DFT results

According to r²SCAN, Sr2CuO2(CO3) (I4/m) has a NN C–O separation of 1.28 Å, a NN Cu–O separation of 1.95 Å and a NN Sr–O separation of 2.50 Å.
At the r²SCAN+rVV10 level, EuBiSb (Cmcm) shows a distance between nearest antimony atoms of 3.02 Å, a distance between nearest bismuth atoms of 3.24 Å and a NN Eu–Sb separation of 3.31 Å.
According to r²SCAN, LiRaAgAs2 (I-4m2) has a distance between nearest arsenic atoms of 2.58 Å, a NN Ag–As separation of 2.73 Å, a NN Li–As separation of 2.73 Å and a NN Ra–As separation of 3.55 Å.
According to r²SCAN, Rh3Pb2S2 (R-3m) has a NN Rh–S separation of 2.32 Å and a NN Rh–Pb separation of 2.86 Å.
At the r²SCAN level, La2AgAu4Si3 (P-4m2) shows a NN Au–Si separation of 2.41 Å, a NN Ag–Au separation of 2.65 Å and a NN La–Si separation of 3.35 Å.
According to r²SCAN+rVV10, Rb2Pu3S6 (C2/m) has a NN Pu–S separation of 2.74 Å and a NN Rb–S separation of 3.35 Å.
At the r²SCAN level, YMgRu (P2_1/c) shows a distance between nearest ruthenium atoms of 2.39 Å, a NN Mg–Ru separation of 2.73 Å and a NN Y–Ru separation of 2.95 Å.
According to r²SCAN, Ti8NiSb2 (C2/m) has a NN Ti–Ni separation of 2.41 Å, a distance between nearest titanium atoms of 2.55 Å and a NN Ti–Sb separation of 2.80 Å.
At the r²SCAN level, CaPtAl2Si (I4mm) shows a NN Pt–Si separation of 2.44 Å, a NN Pt–Al separation of 2.49 Å and a NN Ca–Si separation of 3.09 Å.
At the r²SCAN level, LaSc4Zn5 (P4/mmm) shows a NN Sc–Zn separation of 2.85 Å and a NN La–Zn separation of 3.26 Å.
At the r²SCAN level, ScTi4Ni5 (P4/mmm) shows a NN Ti–Ni separation of 2.49 Å and a NN Sc–Ni separation of 2.86 Å.
At the r²SCAN level, SrPd3P2 (C2/m) shows a distance between nearest phosphorus atoms of 2.20 Å, a NN Pd–P separation of 2.40 Å and a NN Sr–P separation of 3.14 Å.
At the r²SCAN+rVV10 level, Pu2H2IBr3 (P3m1) shows a NN Pu–H separation of 2.29 Å, a NN H–Br separation of 2.98 Å, a NN Pu–Br separation of 2.99 Å and a NN H–I separation of 3.14 Å.
At the r²SCAN+rVV10 level, C6H12Cl4Hg2N4 (Fddd) shows a NN C–H separation of 1.09 Å, a NN C–N separation of 1.47 Å and a NN Hg–Cl separation of 2.39 Å.
At the r²SCAN level, Pd2NbGa (P4/mmm) shows a NN Pd–Ga separation of 2.62 Å and a distance between nearest niobium atoms of 2.87 Å.
According to r²SCAN, TmMoO4F (P2_1/c) has a NN Mo–O separation of 1.73 Å and a NN Tm–F separation of 2.18 Å.
At the r²SCAN level, Sr2MgPd2 (C2/m) shows a NN Mg–Pd separation of 2.72 Å, a distance between nearest palladium atoms of 2.76 Å and a NN Sr–Pd separation of 3.17 Å.
At the r²SCAN+rVV10 level, Cs8Bi2S (Immm) shows a NN Cs–S separation of 3.41 Å, a distance between nearest cesium atoms of 3.83 Å and a NN Cs–Bi separation of 3.93 Å.
At the r²SCAN level, SrAu2Zn3 (P6/mmm) shows a NN Au–Zn separation of 2.70 Å and a NN Sr–Au separation of 3.22 Å.
According to r²SCAN+rVV10, Rb2CuHgBr5 (Cmc2_1) has a NN Cu–Br separation of 2.37 Å, a NN Hg–Br separation of 2.68 Å and a NN Rb–Br separation of 3.30 Å.
According to r²SCAN+rVV10, CeYGa2Br2 (P3m1) has a distance between nearest gallium atoms of 2.49 Å, a NN Y–Ga separation of 2.95 Å, a NN Y–Br separation of 2.96 Å, a NN Ce–Ga separation of 3.01 Å and a NN Ce–Br separation of 3.04 Å.
According to r²SCAN+rVV10, Bi2CuHfS5 (Cmc2_1) has a NN Cu–S separation of 2.27 Å, a NN Hf–S separation of 2.44 Å and a NN Bi–S separation of 2.66 Å.
At the r²SCAN level, Sr2TcH6 (Fm-3m) shows a NN Tc–H separation of 1.78 Å and a NN Sr–H separation of 2.72 Å.
According to r²SCAN, CrFe2Co (P4/mmm) has a NN Cr–Fe separation of 2.54 Å and a NN Fe–Co separation of 2.54 Å.
According to r²SCAN+U, Cr2VMoO6 (R3) has a NN Cr–O separation of 1.96 Å, a NN V–O separation of 2.00 Å and a NN Mo–O separation of 2.10 Å.
According to r²SCAN+rVV10, C17H14AuClN2 (P-1) has a NN H–C separation of 1.08 Å, a distance between nearest carbon atoms of 1.35 Å, a NN N–C separation of 1.35 Å, a NN Au–C separation of 1.97 Å and a NN Au–Cl separation of 2.30 Å.
According to r²SCAN, YPd6Zn6 (Immm) has a distance between nearest zinc atoms of 2.54 Å, a NN Pd–Zn separation of 2.60 Å and a NN Y–Pd separation of 2.97 Å.
At the r²SCAN level, ordered Hf0.5Zr1.5CSb (P3m1) shows a NN Hf–C separation of 2.30 Å, a NN Zr–C separation of 2.33 Å, a NN Hf–Sb separation of 2.98 Å and a NN Zr–Sb separation of 3.01 Å.
According to r²SCAN+U, VP4O12 (Pbcn) has a NN P–O separation of 1.45 Å and a NN V–O separation of 1.84 Å.
According to r²SCAN, Y2FeNiAl4 (Amm2) has a NN Ni–Al separation of 2.46 Å, a NN Fe–Al separation of 2.51 Å, a NN Y–Fe separation of 2.86 Å and a NN Y–Ni separation of 2.86 Å.
At the r²SCAN level, Ca2Ge3 (Cmcm) shows a distance between nearest germanium atoms of 2.49 Å and a NN Ca–Ge separation of 3.03 Å.
At the r²SCAN level, DyCuSi (P6_3/mmc) shows a NN Cu–Si separation of 2.37 Å and a NN Dy–Cu separation of 3.03 Å.